r2SCAN predicts that antifluorite Rh2As has a formation energy per atom of -0.53 eV atom⁻¹. r2SCANh predicts that Sr2FeAlO6 [Fm-3m] has a magnetic moment of 0.00 μB per atom.